| compound | case | theory | remark | Δd_7,8/d<sub>bulk</sub> (cation layers counted from the positive-polarization face) [%] |
|---|---|---|---|---|
| unsupported 8-cation-layer (101) slab cleaved from ferroelectric o-Hf<sub>0.5</sub>Zr<sub>0.5</sub>O<sub>2</sub> (Pca21) | polarized along c, alternating planes of hafnium and zirconium, 2 oxygen per 37 Å² of each face exchanged for 2 fluorine apiece | r²SCAN+rVV10 | not checked against measurements; it may have no barrier to the lower form; only metastable | -4.2 |
| unsupported 8-cation-layer (011) slab cleaved from ferroelectric o-ZrO<sub>2</sub> (Pca21) | polar axis: c, cell area: 38 Å², adsorbed H<sub>2</sub>O: 1 per face, H⁺ moved from positive to negative face: 1 | r²SCAN+rVV10 | not checked against measurements | -7.5 |